Calculated properties

[r2SCAN+rVV10] NH₂ on fluorinated cubic bixbyite Y₂O₃(111) with F_br at 3.1 nm⁻², coverage 0.52 per nm², intact: E_def(surface) = 0.10 eV, adsorbate distortion energy = 0.01 eV, adsorbate-slab interaction energy, excluding deformation energies = -1.01 eV, Ec^nl contribution to E_ads = -0.11 eV, change in zero-point energy upon adsorption = 0.12 eV, maximum harmonic frequency of the adsorbate = 3533 cm⁻¹
[HSE] 4H-SiC, Cr substituting for Si (Cr_Si), 4H polytype, hexagonal (h) Si site, neutral, 2 unpaired electrons (remark: from a small supercell, whose images affect the defect strongly): Cr-C bond length (3 nearest C atoms) = 1.93 Å, Cr–C bond-stretching force constant (3 nearest C neighbours) = 10.8 eV/Å², Cr–C distance (4th nearest C atom) = 1.95 Å, bond-stretching force constant k between Cr and its 4th closest C atom = 10.5 eV/Å²
[GGA-PBEsol] Ru in No. 194, Mg on Ru's site at the basal ⟨a⟩ edge dislocation, Burgers vector 1/3⟨11-20⟩, line along ⟨1-100⟩, glide plane (0001), one defect per 9.3 Å of line: distance between Mg and its closest neighboring atom at the core = 2.56 Å, Löwdin Q(Mg), core site = 1.13 e, core-centre distance of the minimum-energy site = 1.8 Å, Voronoi excess volume of its most favourable core site before segregation = 8.9 %
[ωB97M-V//ωB97X-D3(BJ)] gaseous TiF(NH2), name: amidofluorotitanium (remark: not checked against measurements): vertical ionization energy = 7.16 eV, adiabatic ionization energy = 6.99 eV, vertical electron affinity = 0.63 eV, adiabatic electron affinity (EA_a) = 0.70 eV, anion VDE = 0.72 eV
[r2SCAN+rVV10] bare monoclinic HfO2(-111), surface Hf atom (bonded to 7 O, and to O of the adsorbate; 1.5 Å below the adsorbate-free surface's top heavy atom) beside reacted H2O2 (split into HO2 (on Hf) and H (on O)), coverage 0.76 per nm² (remark: other products may be lower): shortest Hf–O bond length = 2.05 Å, longest Hf–O bond = 2.26 Å, Hf–O(ads) bond length = 2.65 Å
[HSE06 on r2SCAN geometries] As1 In1 in No. 216, 90° Shockley partial, Burgers vector 1/6⟨112⟩, line along ⟨110⟩, glide plane (111), core structure: glide set, with the single-period reconstruction, dipole array with cores 21 Å apart (remark: this method missed its lab check; a filled level lies in the conduction band, which a lone core would probably empty; an electronic state is unsure): highest occupied level relative to the bulk VBM, over both cores (bulk band gap 0.36 eV) = 0.38 eV, energy of the lowest empty state with respect to the top of the bulk valence band, taken over both cores, at a bulk energy gap of 0.36 eV = 0.58 eV
[LDA on r2SCAN+rVV10 geometries] a free-standing (11-20) film of 10 cation layers cut from wurtzite (P63mc) GaN, bare (remark: not checked against measurements): surface energy γ (mean of both faces) = 2.04 J/m^2, excess energy over wurtzite bulk (P63mc) = 364.6 meV per cation, abs(E_vac(top face) − E_vac(bottom face)) = 0.00 eV
[B2GP-PLYP-D3(BJ)//ωB97X-D3(BJ)] EI fragmentation pathway AsH + e⁻ → As⁺ + H + 2e⁻ (gas phase) (remark: not checked against measurements; an atom's spin-orbit lowering may be too small): thermodynamic threshold (T = 0 K) = 12.36 eV
[r²SCAN] Cu in No. 225, Pt on Cu's site at the extrinsic stacking fault on (111) (remark: not checked against measurements): segregation energy at the site closest to the fault plane (negative = bound) = 0.012 eV, minimum segregation energy among sites near the fault, negative if attractive = 0.001 eV
[r2SCAN+rVV10] Pb (single atom) / free-standing pristine 1L 1H-MoTe₂, where it lands (remark: this method missed its lab check): vertical distance from the sheet midplane = 4.64 Å
[HSE06 on r2SCAN geometries] amorphous In-Ga-Zn oxide (In:Ga:Zn = 2:2:1), O atom (bonded to 1 In, 2 Ga and 1 Zn; 2.34 Å from the defect) at interstitial H (charge -1; as H on metal; nearest metals Ga at 1.7 Å, Zn at 1.8 Å, Zn at 2.7 Å, Ga at 3.0 Å and Ga at 3.1 Å) (remark: such values missed their lab check; a learned potential made the glass; usually not the lowest form at this charge): ¹⁷O NMR quadrupolar coupling parameter C_Q = -2.21 MHz
[PBE0-D3(BJ)] the gas-phase reaction Zr(vinyl)Cl3 → ZrHCl3 + C2H2 (remark: not checked against measurements): 298 K reaction enthalpy = 216.9 kJ/mol, entropy of reaction at 298 K and 1 bar = 135 J/(mol K)
[PBE0-D3(BJ)//ωB97X-D3(BJ)] gas-phase abstraction Pt(CH3)2(cod) + CH3 → Pt(cyclo[CH2CH2CHCHCH2CHCHCH])(CH3)2 + CH4, cod: 1,5-cyclooctadiene (remark: the same calculation in ωB97M-V missed its lab check on transition metals' reaction enthalpies): ΔHr(T = 298 K) = -68.0 kJ/mol
[HSE] rutile SnO2 in P42/mnm, interstitial N (remark: a lower state may be missing; a charge may not be stable; this method missed its lab check on levels): E_ZPL (hole capture, initial charge +1) = 1.62 eV, lattice relaxation energy for hole capture by the +1 charge state = 2.06 eV, mean phonon energy of the q → q + 1 hole-capture transition with q = +1 = 54 meV, classical barrier ΔEb for non-radiative hole capture in the +1 charge state = 0.02 eV
[r2SCAN-D4//rev-vdW-DF2] solid Ir(C6H8)(C5H4Me) (C6H8 has SMILES C1=CCCC=C1), molecular crystal, space group P21/c, 4 formula units per primitive cell (remark: the same calculation in rev-vdW-DF2 missed its lab check on differences between like compounds; melting and decomposition are ignored; this method overstates metal-organics' vapor pressures, on average over tenfold): log10 of the vapor pressure in Pa at 25 °C = 0.8, log10 of the vapor pressure in Pa at 75 °C = 3.0, log10 of the vapor pressure in Pa at 125 °C = 4.7, subl. temp. (VP = 1 mmHg) = 327 K
[HSE06 ΔSCF] HfO₂/SiO₂/Si₀.₇₅Ge₀.₂₅(001) (channel strained to Si), Si atom (bonded to 3 O at 1.61 to 1.66 Å and 1 Si at 2.52 Å; 1.2 Å from the defect's centre; 2.4 Å into the amorphous SiO2 from the Si0.75Ge0.25/SiO2 interface at the channel's upper face) at an O vacancy (charge 0; 2.2 Å into the amorphous SiO2 from the Si0.75Ge0.25/SiO2 interface at the channel's upper face) in a stack (remark: atoms' shifts narrowly missed their lab check; one small model of the interface; the alloy is an ordered stand-in; the frozen core made Si's shifts 12% too large in test molecules; includes this model's interface dipole): shift in the silicon 2p core-electron binding energy from its mean inside the pristine Si₀.₇₅Ge₀.₂₅ = 3.06 eV
[rev-vdW-DF2] cyclo[CH(SiI2)CHCHCHCH] adsorbed on Ni/Si-terminated NiSi(111): adsorbate net charge from Bader charge analysis = -2.16 e, ΔΦ_ads at an area of 1.16 nm² per adsorbate = -0.46 eV, maximum harmonic vibrational wavenumber of the adsorbate = 2980 cm⁻¹
[r2SCAN+rVV10] Zr(NMe2)4 adsorbed on Si(100)-(2×1), with one Cl on each dimer atom, coverage 0.85 per nm², intact (remark: the gap nearly closes, so it's sensitive to the cell and method; at best metastable, as a reacted form is lower in r2SCAN+rVV10): shortest nonbonded Zr···Cl distance between adsorbate Zr and surface Cl = 4.21 Å, largest Δr(Zr–N) upon adsorption = 0.014 Å
[r2SCAN+rVV10] β-Si₃N₄(0001) with 6.0 NH₂/nm² and 6.0 NH/nm², band of the bend of CH bonded to two C and Hf (mixed with the C-C stretch of CH bonded to two C and Hf; the 3rd highest in wavenumber of 5 such; 2 modes per cell) at the reacting site after the step N-H* + HfCp(NMe2)3 → N-Hf(C5H5)(NMe2)2* + HNMe2, 1.5 nm² cell (remark: such values missed their lab check in r2SCAN+rVV10; the product may have lower forms): intensity-weighted centroid of the harmonic frequencies = 1031 cm⁻¹, harmonic wavenumber with deuterium substituted for hydrogen = 782 cm⁻¹
[r2SCAN-D4//ωB97X-D3(BJ)] gaseous Mo(OH)3⁻, triplet, anion of: trihydroxomolybdenum (remark: the singlet is spin-contaminated, so the true gap is probably about twice this): Eel(S = 0) − Eel(S = 1) = 0.47 eV
[DD-r2SCAN + one-dimensional multiphonon theory with HSE06 coupling] Si2N2O in Cmc21, vacancy of O, net spin 1 μB at charge +1 and 0 μB at charge 0 (remark: one charge is never the lowest (negative U); from an extrapolated curve; such values missed their lab check badly, and real capture can be far faster): direct multiphonon hole capture cross-section at 300 K, charge state 0 = 5.3e-15 cm²
[r2SCAN+rVV10] a free-standing (111) film of 3 cation layers cut from non-polar orthorhombic (Pbcn) Hf0.5Zr0.5O2, indexed on a 4.9 × 5.7 × 5.2 Å cell, Hf and Zr in alternate planes, bare (remark: not checked against measurements; it may have no barrier to the lower form; only metastable; the k-mesh can miss a band edge): ionization energy of the surface with the higher vacuum level = 7.05 eV, ionization energy of the surface with the lower vacuum level = 6.96 eV, electron affinity referenced to the higher of the slab's two vacuum levels = 2.72 eV, electron affinity Eea of the termination with the lower vacuum energy = 2.63 eV, theoretical electronic band gap (counting any surface states) = 4.32 eV
[PBE0-D3(BJ)//ωB97X-D3(BJ)] gas-phase dissociative electron attachment e⁻ + BMe(NH3) → B(NH3)⁻ (as loosely held pieces) + CH3 (remark: not checked against measurements): thermodynamic threshold (T = 0 K) = 0.22 eV
[rev-vdW-DF2//r2SCAN+rVV10] amorphous SiO₂ with 4.1 OH/nm², bis(ethylcyclopentadienyl)ruthenium adsorbed on a full inhibitor layer of (dimethylamino)trimethylsilane (bound by SiMe3(NMe2) + H* → SiC3H9* + C2H7N; 2.8 per nm²), 1.45 nm² cell (remark: not checked against measurements; one patch of a glass that a learned potential made; the slab has a lower form): non-dissociative adsorption energy (negative if bound) = -0.56 eV
[LAK + defect scattering theory] HfAl in Cmcm, interstitial Al (remark: not checked against measurements; another form has nearly the same energy): isotropic average of the dilute-limit defect resistivity per at.% = 22.8 μΩ cm per at.%
[ωB97M-V//ωB97X-D3(BJ)] gaseous ZrCl3(Me-amd), name: trichloro(N,N'-dimethylacetamidinato)zirconium: Zr-centred 4d character of the orbital holding the additional electron in the structurally relaxed anion = 72 %, Cl-centred 3p character of the orbital holding the additional electron in the structurally relaxed anion = 12 %, C-centred 2p character of the orbital holding the additional electron in the structurally relaxed anion = 6 %, excess-electron orbital weight outside the occupied free-atom shells (relaxed anion) = 9 %, √⟨r²⟩ of the excess-electron orbital at the anion's equilibrium structure = 1.7 Å
[r²SCAN] zinc-blende BN, Si–H complex (Si_B–Hᵢ), in its lowest form at each charge (remark: not checked against measurements): lowest principal elastic dipole moment at charge 0 (positive sign: defect expands the lattice) = 18.5 eV, second-largest principal component of the elastic dipole tensor for charge state 0 (positive if the defect expands the lattice) = 26.3 eV, largest eigenvalue of the defect force-dipole tensor at charge 0 (positive when the defect expands the lattice) = 26.3 eV
[HSE06 (partly with r2SCAN force constants) + T-matrix and Boltzmann transport] corundum (Al₂O₃), interstitial Fe atom (Feᵢ), charge +2, no free-carrier scattering, 1e20 defects/cm³, averaged over directions (remark: the same calculation in r2SCAN missed its lab check on dopants that give free carriers; the defect's scattering is probably a little low): loss of lattice thermal conductivity (LTC) at 300 K = 20 %, excess thermal resistivity at 300 K = 6.9 m K/kW
[GGA-PBEsol] rutile-phase TiO₂ containing 2 Mg and 4 Ta in place of Ti atoms per 12 formula units, lowest arrangement found, stress-free, space group Cmmm, the ideal rutile cell's axes a ≤ b (remark: the same calculation in PBEsol on the r2SCAN+rVV10 structure missed its lab check): ε∞ along a = 6.09, ε∞ (E ∥ b) = 6.09, cc component of the high-frequency dielectric tensor ε∞ = 6.68
[ωB97X-D3(BJ)] transition state of the gas-phase reaction Ru(C2H5)Cp(CO) + Si(NH2)4 → RuH(NHSi(NH2)3)(C2H5)Cp(CO), singlet path; second reactant: a molecular model of an amino group; surface modeled: silicon nitride: imag. freq. (abs. value) = 776 cm⁻¹, net Hirshfeld charge on the first reactant moiety = 0.21 e
[r2SCAN with a full core hole] amorphous 1:2:1 indium-gallium-zinc oxide, O atom (neighbours Zn at 1.87 Å (which has 3 O), Ga at 1.88 Å (5 O), Zn at 2.09 Å (4 O), In at 2.36 Å (6 O); 2.41 Å from the defect) at an O vacancy (charge +2; the missing O was bonded to 1 Ga and 3 Zn; nearest metals Zn at 2.2 Å, Zn at 2.4 Å, Ga at 2.7 Å, Zn at 2.9 Å and In at 3.5 Å), 1 eV broadening, energy scale calibrated to ZnO's measured peak (remark: not checked against measurements; a learned potential made the glass): oxygen K-edge photoabsorption cross section at peak 1 of 3 = 1.04 Mb, O K-edge XAS peak cross-section (peak 2 of 3) = 0.70 Mb, O K-edge absorption cross section at the 3rd of 3 peaks = 0.50 Mb
[r2SCAN with semicore states] non-crystalline In-Zn oxide of metal composition In:Zn = 1:1, O atom (bonded to 2 In and 2 Zn at 1.93 to 2.26 Å), defect-free, quenched sample 2 (remark: such values missed their lab check; a learned potential made the glass): ¹⁷O NMR quadrupolar coupling parameter C_Q = 2.50 MHz